Sn2Se3Te (R3m)
functional: LDA
remark: doubtful: it includes the strain energy of another functional's geometry
enthalpy of formation: -0.12 eV per atom

MnIr2Al3 (P4/mmm)
functional: GGA-PBEsol
computed band gap: 0.00 eV

AgCuCl6 (R-3)
functional: PBEsol+DMFT
max. long-lived d moment (PM state): 0.004 μ_B
highest instantaneous on-site magnetic moment of the d electrons: 0.294 μ_B

Pd12AuSn3 (P4/mmm)
functional: GGA-PBEsol
power reflection coefficient at 589 nm: 62.96 %
refractive index at 589 nm: 2.871
Im(ñ) at 589 nm: 4.002
Im(ñ) at 193 nm: 1.625